Calculated properties

Task: estimate the r²SCAN+rVV10 result for the reaction W(CO)6 → W(CO)5* + CO (neutral ligand's displacement) on hydroxylated α-Al2O3(0001) surface (15.3 bridging OH nm⁻²) (slab model with a 1.37 nm² lateral cell).
Answer: W-O distance at the transition state (a bond that the reaction forms) 3.38 Å, W-C distance at the transition state (a bond that the reaction breaks) 3.22 Å and lower bound on the transition state's imaginary frequency 80 cm-1

Task: estimate the r²SCAN+rVV10 result for the reaction WCl5 → WCl4* + Cl* (dissociative adsorption) on bare HfO2(-111) in the monoclinic phase (slab model with a 1.31 nm² lateral cell).
Answer: W-O distance at the transition state (a bond that the reaction forms) 1.78 Å, Cl-Hf distance at the transition state (a bond that the reaction forms) 2.45 Å, W-Cl distance at the transition state (a bond that the reaction breaks) 3.34 Å and lower bound on the transition state's imaginary frequency 66 cm-1